crystal & space group & system & functional & remark & result & lab value \\
\hline
Ta$_{2}$C & I4/mcm & in the Mn$_{2}$C lattice & rev-vdW-DF2 & - & density of states within about 0.2 eV of the Fermi level 0.253 states/eV per atom & - \\
C$_{4}$H$_{4}$Br$_{2}$ & P$\bar{1}$ & in the C$_{4}$H$_{4}$I$_{2}$ lattice & HSE06+D3 & - & mean distance to the nearest neighbour 1.242 Å; mean distance from the Br site to its first shell of neighbours 1.876 Å & - \\
Bi$_{2}$Sb$_{2}$STe$_{5}$ & R3m & +2% uniaxial deformation along [11$\bar{2}$0], cell otherwise fixed & rev-vdW-DF2 & - & energy relative to the unstrained cell 2.826 meV/atom; uniaxial stress, positive in tension 1.402 GPa & - \\
Co$_{5}$B$_{2}$ & C2/c & - & GGA-PBEsol & - & bulk modulus 273 GPa & - \\
β1-potassium hexafluorouranate(IV) & - & - & GGA-PBEsol & - & lattice constant a 6.545 Å; lattice constant c 3.683 Å; density 5.228 g/cm³; mean distance to the nearest neighbour 2.367 Å & a = 6.553, c = 3.749 Å (β1, single crystal, X-ray diffraction), density = 5.123 g/cm³ (β1, single crystal, calculated from X-ray cell, X-ray diffraction) \\
β-GaSe & - & uniaxial strain ε = -1% along [0001] & DFT-LDA & - & median energy of the optical transitions 4.443 eV & - \\
C$_{24}$H$_{12}$F$_{6}$ & P$\bar{1}$ & - & DFT-LDA & doubtful: it includes the strain energy of another functional's geometry & formation energy -0.26 eV/atom & - \\
ZnGa$_{6}$Al & P4/mmm & at 10 GPa & r²SCAN & - & volume 15.1 Å³/atom & - \\
AuIn3Sb2Te2 & P-4m2 & - & B3LYP & - & calculated smallest direct gap 0.484 eV & - \\
Ti4PtNiAl6 & Imm2 & - & r2SCAN+rVV10 & - & density of states within about 0.4 eV of the Fermi level 0.654 states/eV per atom & - \\
C2F6Br5SeTa & Cmc21 & - & PET-MAD-S 1.6+D3(BJ) (machine-learned potential) & - & formation energy -1.41 eV/atom & - \\
Na2NbVS4 & P-6m2 & - & GGA-PBEsol & - & elastic constant C13 38.36 GPa; elastic constant C33 149.8 GPa; elastic constant C44 44.52 GPa; Poisson's ratio (Hill average) 0.234; longitudinal speed of sound in a polycrystal 6.243 km/s; transverse speed of sound in a polycrystal 3.681 km/s & - \\